Calculated properties

Within r²SCAN+rVV10, a (11$\bar{2}$0)-oriented surface of ZnGaInO$_{4}$ (R3m) (slab thickness = 5.0 Å) is found to have a γ$_{surf}$ of 1.54 J/m2.
Within PET-OMat-S (machine-learned potential), CoMo$_{2}$ (I4/mcm) is found to have a cell volume per atom of 14.0 Å³/atom.
Within PBE, a (11$\bar{2}$0)-oriented surface of NiPd (R$\bar{3}$m) (slab thickness = 9.4 Å) is found to have a γ$_{surf}$ of 1.66 J/m2.
N substituting for O (2-fold site) in K2Pb2Si2O7 (P-3) (1 in 14) was studied in PBE+D3(BJ) (remark: doubtful), where its total magnetic moment per cell equals 1 μB and its maximum spin magnetic moment on a single atom equals 0.740 μB.